Sc2Mg3Si3 [P63/mcm], (0001) surface
functional: DFT (r2SCAN)
surface formation energy: 1.10 J/m2